Computed values

r²SCAN+rVV10 run on As2Se3 in C2/m, monoclinic, Pd_i center finished: d_min(Pd–As), q = +2 = 2.43 angstrom, d_min(Pd–As), q = 0 = 2.43 angstrom